Simulation summary

Mg2Pt3CuSi4 (No. 115)
functional: DFT (r2SCAN)
principal component of the electric field gradient at the magnesium site: 0.45 ×10²¹ V/m²
EFG asymmetry parameter η at the Mg site: 0.05
magnitude of the Mg quadrupole coupling constant: 2.17 MHz
Mg NQR frequency ν_NQR (highest line): 0.651 MHz
principal component of the electric field gradient at the copper site: 1.85 ×10²¹ V/m²
EFG asymmetry parameter η at the Cu site: 0.00

NaBaAsS3 (No. 14)
functional: r²SCAN+rVV10
principal component of the electric field gradient at the sodium site: -1.18 ×10²¹ V/m²
EFG asymmetry parameter η at the Na site: 0.77
magnitude of the Na quadrupole coupling constant: 2.98 MHz
Na NQR frequency ν_NQR (highest line): 1.63 MHz
principal component of the electric field gradient at the barium site: -2.41 ×10²¹ V/m²
EFG asymmetry parameter η at the Ba site: 0.27

KSbCl4 (C2/c)
functional: r²SCAN+rVV10
principal component of the electric field gradient at the potassium site: 0.99 ×10²¹ V/m²
EFG asymmetry parameter η at the K site: 0.99
magnitude of the K quadrupole coupling constant: 1.44 MHz
K NQR frequency ν_NQR (highest line): 0.829 MHz
principal component of the electric field gradient at the antimony site: -18.5 ×10²¹ V/m²
EFG asymmetry parameter η at the Sb site: 0.21

Y6SbP2S3 (No. 12)
functional: DFT (r2SCAN)
principal component of the electric field gradient at the antimony site: 1.32 ×10²¹ V/m²
EFG asymmetry parameter η at the Sb site: 0.64
magnitude of the Sb quadrupole coupling constant: 17.4 MHz
Sb NQR frequency ν_NQR (highest line): 4.88 MHz
principal component of the electric field gradient at the phosphorus site: 0.72 ×10²¹ V/m²
EFG asymmetry parameter η at the P site: 0.23

FrCe2CuSe4 (No. 63)
functional: r²SCAN+rVV10
principal component of the electric field gradient at the francium site: -10.7 ×10²¹ V/m²
EFG asymmetry parameter η at the Fr site: 0.83
principal component of the electric field gradient at the copper site: -2.40 ×10²¹ V/m²
EFG asymmetry parameter η at the Cu site: 0.41
magnitude of the Cu quadrupole coupling constant: 12.8 MHz
Cu NQR frequency ν_NQR (highest line): 6.57 MHz

K2MgMnBr6 (P21/c)
functional: r²SCAN+U+rVV10
principal component of the electric field gradient at the potassium site: -0.58 ×10²¹ V/m²
EFG asymmetry parameter η at the K site: 0.65
magnitude of the K quadrupole coupling constant: 0.851 MHz
K NQR frequency ν_NQR (highest line): 0.454 MHz
principal component of the electric field gradient at the magnesium site: 0.129 ×10²¹ V/m²
EFG asymmetry parameter η at the Mg site: 0.47

La3Ga3Al2SnO14 (P321)
functional: DFT (r2SCAN)
principal component of the electric field gradient at the lanthanum site: -7.04 ×10²¹ V/m²
EFG asymmetry parameter η at the La site: 0.62
magnitude of the La quadrupole coupling constant: 35.1 MHz
La NQR frequency ν_NQR (highest line): 7.22 MHz
principal component of the electric field gradient at the gallium site: -6.24 ×10²¹ V/m²
EFG asymmetry parameter η at the Ga site: 0.06

Sc2MgNi2 (Immm)
functional: DFT (r2SCAN)
principal component of the electric field gradient at the scandium site: -1.19 ×10²¹ V/m²
EFG asymmetry parameter η at the Sc site: 0.60
magnitude of the Sc quadrupole coupling constant: 6.33 MHz
Sc NQR frequency ν_NQR (highest line): 1.31 MHz
principal component of the electric field gradient at the magnesium site: 2.66 ×10²¹ V/m²
EFG asymmetry parameter η at the Mg site: 0.43

Ag2MgSbSe4 (I-4)
functional: r²SCAN+rVV10
principal component of the electric field gradient at the magnesium site: 0.06 ×10²¹ V/m²
EFG asymmetry parameter η at the Mg site: 0.00
magnitude of the Mg quadrupole coupling constant: 0.265 MHz
Mg NQR frequency ν_NQR (highest line): 0.080 MHz
principal component of the electric field gradient at the antimony site: -1.12 ×10²¹ V/m²
EFG asymmetry parameter η at the Sb site: 0.00

Fr2LiInSb2 (Ibam)
functional: r²SCAN+rVV10
principal component of the electric field gradient at the francium site: -4.14 ×10²¹ V/m²
EFG asymmetry parameter η at the Fr site: 0.84
principal component of the electric field gradient at the lithium site: 0.07 ×10²¹ V/m²
EFG asymmetry parameter η at the Li site: 0.92
magnitude of the Li quadrupole coupling constant: 0.068 MHz
Li NQR frequency ν_NQR (highest line): 0.039 MHz

FeSn2(BO3)2 (No. 12)
functional: r²SCAN+U+rVV10
principal component of the electric field gradient at the iron site: 14.3 ×10²¹ V/m²
EFG asymmetry parameter η at the Fe site: 0.93
principal component of the electric field gradient at the tin site: -25.7 ×10²¹ V/m²
EFG asymmetry parameter η at the Sn site: 0.18
principal component of the electric field gradient at the boron site: 2.72 ×10²¹ V/m²
EFG asymmetry parameter η at the B site: 0.01

CsEuTe3O8 (No. 2)
functional: DFT (r2SCAN)
principal component of the electric field gradient at the cesium site: -8.19 ×10²¹ V/m²
EFG asymmetry parameter η at the Cs site: 0.06
magnitude of the Cs quadrupole coupling constant: 0.679 MHz
Cs NQR frequency ν_NQR (highest line): 0.145 MHz

CuV2Se4 (No. 6)
functional: DFT (r2SCAN)
principal component of the electric field gradient at the copper site: 1.00 ×10²¹ V/m²
EFG asymmetry parameter η at the Cu site: 0.88
magnitude of the Cu quadrupole coupling constant: 5.32 MHz
Cu NQR frequency ν_NQR (highest line): 2.99 MHz

C6H12ClNO2 (No. 4)
functional: r²SCAN+rVV10
principal component of the electric field gradient at the nitrogen site: 1.98 ×10²¹ V/m²
EFG asymmetry parameter η at the N site: 1
magnitude of the N quadrupole coupling constant: 0.979 MHz
N NQR frequency ν_NQR (highest line): 0.977 MHz
principal component of the electric field gradient at the chlorine site: 2.38 ×10²¹ V/m²
EFG asymmetry parameter η at the Cl site: 0.64

Sr3InAlO6 (No. 167)
functional: DFT (r2SCAN)
principal component of the electric field gradient at the oxygen site: 3.57 ×10²¹ V/m²
EFG asymmetry parameter η at the O site: 0.72
magnitude of the O quadrupole coupling constant: 2.21 MHz
O NQR frequency ν_NQR (highest line): 0.612 MHz

trinickel boride (Ni3B) (No. 11)
functional: DFT (r2SCAN)
principal component of the electric field gradient at the boron site: -0.35 ×10²¹ V/m²
EFG asymmetry parameter η at the B site: 0.24
magnitude of the B quadrupole coupling constant: 0.342 MHz
B NQR frequency ν_NQR (highest line): 0.173 MHz

Ba2Ag3Zn4Sn (No. 115)
functional: DFT (r2SCAN)
principal component of the electric field gradient at the tin site: -12.7 ×10²¹ V/m²
EFG asymmetry parameter η at the Sn site: 0.00

CsPd2Te3 (No. 164)
functional: r²SCAN+rVV10
principal component of the electric field gradient at the cesium site: -3.58 ×10²¹ V/m²
EFG asymmetry parameter η at the Cs site: 0.00
magnitude of the Cs quadrupole coupling constant: 0.297 MHz
Cs NQR frequency ν_NQR (highest line): 0.064 MHz
principal component of the electric field gradient at the tellurium site: -11.9 ×10²¹ V/m²
EFG asymmetry parameter η at the Te site: 0.52

SrCa5Cd4 (P4/mmm)
functional: DFT (r2SCAN)
principal component of the electric field gradient at the strontium site: -2.49 ×10²¹ V/m²
EFG asymmetry parameter η at the Sr site: 0.00
magnitude of the Sr quadrupole coupling constant: 18.4 MHz
Sr NQR frequency ν_NQR (highest line): 3.06 MHz

DyReB4 (Pbam)
functional: DFT (r2SCAN)
principal component of the electric field gradient at the rhenium site: 9.26 ×10²¹ V/m²
EFG asymmetry parameter η at the Re site: 0.46
magnitude of the Re quadrupole coupling constant: 434 MHz
Re NQR frequency ν_NQR (highest line): 125 MHz

YCoRuGa2 (No. 119)
functional: DFT (r2SCAN)
principal component of the electric field gradient at the yttrium site: -8.56 ×10²¹ V/m²
EFG asymmetry parameter η at the Y site: 0.00
principal component of the electric field gradient at the cobalt site: 2.18 ×10²¹ V/m²
EFG asymmetry parameter η at the Co site: 0.00
magnitude of the Co quadrupole coupling constant: 22.2 MHz
Co NQR frequency ν_NQR (highest line): 4.75 MHz

AuF (I41/amd)
functional: DFT (r2SCAN)
principal component of the electric field gradient at the fluorine site: -14.4 ×10²¹ V/m²
EFG asymmetry parameter η at the F site: 0.59

SrCaCoF6 (No. 163)
functional: r²SCAN+U
principal component of the electric field gradient at the fluorine site: 4.63 ×10²¹ V/m²
EFG asymmetry parameter η at the F site: 0.47

LaGdCu2O2S2 (No. 99)
functional: DFT (r2SCAN)
principal component of the electric field gradient at the oxygen site: -1.33 ×10²¹ V/m²
EFG asymmetry parameter η at the O site: 0.45
magnitude of the O quadrupole coupling constant: 0.822 MHz
O NQR frequency ν_NQR (highest line): 0.238 MHz